First-principles data

According to r2SCAN+U, orthorhombic KMoF6 (space group Immm) has an energy above hull of 20 meV/atom and a density of 2.22 g/cm³.
According to DFT (r2SCAN), trigonal Li3CmBi2 (space group P-3m1) has a states at the Fermi level of 0.035 per eV per atom.
According to DFT (r2SCAN), trigonal CeMg2Rh3 (space group P-3m1) has a field gradient Vzz (Mg) of -0.10 ×10²¹ V/m², a field gradient's asymmetry (Mg) of 0.00, a quadrupole coupling size (Mg) of 0.464 MHz and a highest NQR line (Mg) of 0.139 MHz.
According to r2SCAN+rVV10, triclinic Ag2AuIrCl8 (space group P-1) has a nearest neighbours (Ir–Cl) of 2.31 Å, a nearest neighbours (Au–Cl) of 2.32 Å and a nearest neighbours (Ag–Cl) of 2.61 Å.
According to r2SCAN+U+rVV10 shifted to the HSE06 gap, Cs2VBr4Cl2 (space group Fmmm) has a refractive index at long wavelengths of 2.02, an electronic permittivity of 4.09, a refractive index at 589 nm of 2.59, a birefringence at long wavelengths of 0.083, a birefringence at 589 nm of 0.453 and an onset of direct absorption at 1 per μm of 2.05 eV.
At the DFT (r2SCAN) level, hexagonal Hf3Zr3NiBi2 (space group P-62m) shows a states at the Fermi level per eV per atom of its element (Hf 5d) of 0.70, a states at the Fermi level per eV per atom of its element (Zr 4d) of 0.87, a states at the Fermi level per eV per atom of its element (Ni 3d) of 0.44, a states at the Fermi level per eV per atom of its element (Bi 6s) of 0.005 and a states at the Fermi level per eV per atom of its element (Bi 6p) of 0.048.
According to DFT (r2SCAN), monoclinic Ca2TiSn2O8 (space group C2/m) has an elastic constant (C11) of 194 GPa, an elastic constant (C12) of 66.3 GPa, an elastic constant (C13) of 82.0 GPa, an elastic constant (C22) of 249 GPa, an elastic constant (C23) of 110 GPa and an elastic constant (C33) of 189 GPa.
According to DFT (r2SCAN), PtAu2Ga2Sn2 (space group C2/m) has a mean Bader basin volume (Pt) of 22.6 Å³, a mean Bader basin volume (Au) of 23.3 Å³, a mean Bader basin volume (Ga) of 16.6 Å³ and a mean Bader basin volume (Sn) of 20.3 Å³.
According to DFT (r2SCAN), tetragonal La2IrPd3Ga4 (space group P-4m2) has a states at Fermi level with spin-orbit coupling of 0.65 per eV per atom.
According to r2SCAN+rVV10, monoclinic HgSnCl4 (space group C2/c) has a mean Bader charge (Hg) of 0.90 e, a mean Bader charge (Sn) of 1.36 e and a mean Bader charge (Cl) of -0.57 e.
According to r2SCAN+SOC, tetragonal SrHgBr4 (space group I4_1/a) has a valence spin splitting of 0.00 meV, a valence spin splitting coefficient α of 0.00 eV Å, a conduction spin splitting of 0.00 meV and a conduction spin splitting coefficient α of 0.00 eV Å.
At the DFT (r2SCAN) level, paracostibite (CoSbS) shows a gap slope with pressure of -3.3 meV/GPa, a calculated gap slope with log volume of 0.41 eV, a calculated least direct gap slope with log volume of 0.47 eV and a hydrostatic bulk modulus of 122 GPa.